Simulation summary

Q: What does PET-OMat-S (machine-learned potential) give for NbCrCa$_2$O$_6$ in P2$_1$/c (remark: not the ground state)?
A: The incompressibility is 160 GPa.

Q: What does r²SCAN give for InZnLa in C2/m?
A: The incompressibility is 55 GPa.

Q: What does MACE-MPA-0 (machine-learned potential) give for CoRuSc$_4$ in I422?
A: The incompressibility is 78 GPa.

Task: estimate the SevenNet-0 (machine-learned potential) result for FeV$_5$C$_2$ in Pmn2$_1$.
Answer: incompressibility 233 GPa

Task: estimate the PET-OMat-S (machine-learned potential) result for RuIr4Co3 in P4/mmm.
Answer: incompressibility 251 GPa

Task: estimate the GGA-PBEsol result for ordered LaNiGe$_{0.5}$Si$_{0.5}$ in P$\bar{6}$m2.
Answer: incompressibility 97 GPa

Task: estimate the HSE result for AlGa$_4$Rh in I4/mcm.
Answer: incompressibility 101 GPa

Q: What does GGA-PBEsol give for CdK$_2$CsF$_5$ in Immm?
A: The incompressibility is 37 GPa.

Task: estimate the GGA-PBEsol result for TaMoC2 in P2.
Answer: incompressibility 338 GPa

Q: What does GGA-PBEsol give for Ni$_3$Fe$_2$Mn in C2/m (remark: doubtful)?
A: The incompressibility is 224 GPa.

Q: What does GGA-PBEsol give for ordered Sr$_{0.5}$Ca$_{0.5}$AgO$_2$ in P$\bar{1}$?
A: The incompressibility is 97 GPa.

Task: estimate the PET-OMat-S (machine-learned potential) result for CsHg2GaTe4 in I222.
Answer: incompressibility 9 GPa

Q: What does EAM (force field) give for Al$_4$Co$_3$ in R$\bar{3}$m?
A: The incompressibility is 140 GPa.

Task: estimate the PET-OMat-S (machine-learned potential) result for FeCo2PdB4 in P-1.
Answer: incompressibility 264 GPa

Q: What does PET-OMat-S (machine-learned potential) give for Ru$_5$Ir$_4$ in I4/mmm?
A: The incompressibility is 317 GPa.

Task: estimate the EAM (force field) result for Al$_3$Cu$_3$Ni in R3m (remark: doubtful: it relaxed to a cell whose proportions differ from the given one's by over 8%).
Answer: incompressibility 84 GPa